Computed values

Compound	Space group	System	expt.	Method	Calculated electronic band gap [eV]
rhombohedral AlBPSb	R3m	-	-	LDA	0.70
tetragonal rutile tin(IV) oxide	-	+2% biaxial strain in the (001) plane	unstrained SnO2 (P42/mnm): band gap 3.5 eV (approximate)	mBJ	2.66